Calculated properties

niobium sulfide NbS2 in No. 136, (100) slab, t_film = 15.0 Å by PBEsol -> workfunction 5.5 eV